Computed values

Within DFT-r2SCAN, B on Al's site near Al on Ru's site in ruthenium monoaluminide (Pm-3m) (remark: not checked against measurements) is found to have a formation energy relative to that of off-center B on Ru's site of -0.70 eV.